| Crystal | Functional | Lattice thermal conductivity (κ$_{xx}$ + κ$_{yy}$ + κ$_{zz}$)/3 at 300 K [W/mK] | Lattice thermal conductivity perpendicular to the c axis at 300 K [W/mK] | c-axis lattice thermal conductivity at 300 K [W/mK] | Mean phonon thermal conductivity κ$_{ph}$ at 300 K, excluding phonon-isotope scattering [W/mK] |
|---|---|---|---|---|---|
| alpha-cristobalite-like carbon dioxide | PET-OMat-S (machine-learned potential) | 40.07 | 38.56 | 43.09 | 40.15 |